{"formula": "AlInGa4As6", "sg": "Cm", "xc": "PBE0", "remark": "doubtful: it includes the strain energy of another functional's geometry", "E_mix (ref. InGa₂As₃ and AlGa₂As₃, both Imm2) [meV/atom]": 2.709}